| Crystal | Space group | Theory | Result |
|---|---|---|---|
| ScYLa$_2$S$_6$ | #14 | r2SCAN | elastic constant C$_{11}$ 99.3 GPa; elastic constant C$_{12}$ 62.6 GPa; elastic constant C$_{13}$ 45.5 GPa; elastic constant C$_{22}$ 149 GPa; elastic constant C$_{23}$ 53.4 GPa; elastic constant C$_{33}$ 112 GPa |
| CuPtPdFe | #119 | r2SCAN | elastic constant C$_{11}$ 275 GPa; elastic constant C$_{12}$ 148 GPa; elastic constant C$_{13}$ 180 GPa; elastic constant C$_{33}$ 244 GPa; elastic constant C$_{44}$ 112 GPa; elastic constant C$_{66}$ 103 GPa |
| SnZnAg$_2$Te$_3$S | #8 | r²SCAN+rVV10 | elastic constant C$_{46}$ -0.5 GPa |
| C$_4$H$_{14}$Cl$_2$N$_2$S$_2$Te | #2 | r²SCAN+rVV10 | elastic constant C$_{11}$ 16.4 GPa; elastic constant C$_{12}$ 7.3 GPa; elastic constant C$_{13}$ 7.9 GPa; elastic constant C$_{22}$ 19.9 GPa; elastic constant C$_{23}$ 11.8 GPa; elastic constant C$_{33}$ 28.3 GPa |
| Ca$_3$Sr$_3$Ba$_2$ | #47 | r2SCAN | elastic constant C$_{44}$ 10.5 GPa; elastic constant C$_{55}$ 10.7 GPa; elastic constant C$_{66}$ 9.6 GPa |
| MoPd4Pt5 | P4/mmm | r2SCAN | elastic constant C$_{11}$ 376 GPa; elastic constant C$_{12}$ 139 GPa; elastic constant C$_{13}$ 198 GPa; elastic constant C$_{33}$ 303 GPa; elastic constant C$_{44}$ 83.0 GPa; elastic constant C$_{66}$ 51.7 GPa |
| Sr4Ag2N | I4/mmm | r2SCAN | elastic constant C$_{11}$ 65.9 GPa; elastic constant C$_{12}$ 13.2 GPa; elastic constant C$_{13}$ 21.4 GPa; elastic constant C$_{33}$ 54.2 GPa; elastic constant C$_{44}$ 10.5 GPa; elastic constant C$_{66}$ 18.5 GPa |
| HfTeO$_5$ | #15 | r2SCAN | elastic constant C$_{46}$ -19.9 GPa |
| Ag$_2$Mn$_3$P$_4$O$_{14}$ | #2 | r²SCAN+U | elastic constant C$_{44}$ 24.8 GPa; elastic constant C$_{55}$ 41.7 GPa; elastic constant C$_{66}$ 44.3 GPa; elastic constant C$_{14}$ 6.3 GPa; elastic constant C$_{15}$ -10.9 GPa; elastic constant C$_{16}$ 4.3 GPa |
| C$_6$H$_{16}$I$_4$N$_2$Pb | #14 | r²SCAN+rVV10 | elastic constant C$_{44}$ 6.3 GPa; elastic constant C$_{55}$ 6.5 GPa; elastic constant C$_{66}$ 2.9 GPa; elastic constant C$_{15}$ 4.1 GPa; elastic constant C$_{25}$ -1.2 GPa; elastic constant C$_{35}$ -0.9 GPa |
| LaPd4CuGa2 | R-3m | r2SCAN | elastic constant C$_{11}$ 180 GPa; elastic constant C$_{12}$ 119 GPa; elastic constant C$_{13}$ 76.9 GPa; elastic constant C$_{33}$ 156 GPa; elastic constant C$_{44}$ 20.2 GPa; elastic constant C$_{14}$ -14.1 GPa |
| La4Rh3Ge | Pmm2 | r2SCAN | elastic constant C$_{44}$ 35.3 GPa; elastic constant C$_{55}$ 13.1 GPa; elastic constant C$_{66}$ 16.6 GPa |
| Ge$_2$SiAs$_3$ | #12 | r²SCAN+rVV10 | elastic constant C$_{44}$ 24.5 GPa; elastic constant C$_{55}$ 20.8 GPa; elastic constant C$_{66}$ 31.1 GPa; elastic constant C$_{15}$ 15.2 GPa; elastic constant C$_{25}$ 8.3 GPa; elastic constant C$_{35}$ 19.4 GPa |
| PtNi$_4$Fe | #65 | r2SCAN | elastic constant C$_{44}$ 136 GPa; elastic constant C$_{55}$ 136 GPa; elastic constant C$_{66}$ 135 GPa |
| Rh$_6$CaSiP$_3$ | #187 | r2SCAN | elastic constant C$_{11}$ 347 GPa; elastic constant C$_{12}$ 131 GPa; elastic constant C$_{13}$ 166 GPa; elastic constant C$_{33}$ 292 GPa; elastic constant C$_{44}$ 47.4 GPa |
| TiPdS$_2$ | #166 | r2SCAN | elastic constant C$_{11}$ 117 GPa; elastic constant C$_{12}$ 38.4 GPa; elastic constant C$_{13}$ 73.0 GPa; elastic constant C$_{33}$ 341 GPa; elastic constant C$_{44}$ 11.7 GPa; elastic constant C$_{14}$ 0.8 GPa |